Calculated properties

trigonal ScAu2NiO4 [No. 164]; r²SCAN (remark: not the ground state); magnetic moment per atom: 0.12 μB/atom
monoclinic MnSiCO [No. 8], ε_biax = +1.5% in the (001) plane; revTPSS; harmonic average of the effective mass of holes over crystal directions: 1.175 m0; max. atomic spin moment ms: 4.186 Bohr magnetons